Task: estimate the hybrid DFT (HSE06) result for BaSrLaAlO<sub>5</sub> (space group Ima2, #46).
Answer: volume 15.0 Å3/atom

Q: What does DFT (r2SCAN) give for BaMgH<sub>3</sub>Cl (space group Pnma, #62)?
A: The volume is 16.9 Å3/atom.

Task: estimate the r2SCAN+rVV10 result for GdAgMg8Hg22Te32 (space group Cm).
Answer: volume 34.1 Å3/atom

Task: estimate the r2SCAN+rVV10 result for Y<sub>3</sub>N<sub>2</sub> (space group R-3m, #166).
Answer: volume 18.3 Å3/atom

Q: What does optB86b-vdW give for AsSe<sub>2</sub> (space group C2, #5)?
A: The volume is 25.1 Å3/atom.

Task: estimate the DFT-PBEsol result for MgPd5Te4 (space group C2).
Answer: volume 21.4 Å3/atom

Q: What does r2SCANh give for Li<sub>2</sub>BaGe<sub>2</sub>N<sub>4</sub> (space group P4/m, #83)?
A: The volume is 12.2 Å3/atom.

Q: What does r2SCAN+U+rVV10 give for Na<sub>2</sub>Co<sub>5</sub>O<sub>10</sub> (space group P1, #1)?
A: The volume is 11.0 Å3/atom.

Q: What does r2SCAN+rVV10 give for Li2TiCl6 (space group R-3)?
A: The volume is 20.9 Å3/atom.

Task: estimate the r2SCAN+rVV10 result for NdAsS (space group Pnma).
Answer: volume 22.6 Å3/atom

Task: estimate the DFT (r2SCAN) result for Li4Sr3CaGa3AlN8 (space group P-1).
Answer: volume 12.7 Å3/atom

Task: estimate the DFT (r2SCAN) result for NiPd<sub>2</sub>Sn<sub>6</sub> (space group P-3m1, #164).
Answer: volume 21.8 Å3/atom